Computed values

GGA-PBEsol gives wurtzite-structure GaN containing 8.33 at.% magnesium and 8.33 at.% titanium relative to total cations ((0001)-oriented film at 0% biaxial strain, single Ga40Mg4Ti4N48 special quasirandom structure, lowest unconstrained polarization-switching path found for 48 formula units) (remark: not checked against measurements) a polarisation switching barrier of 96.9 meV per formula unit.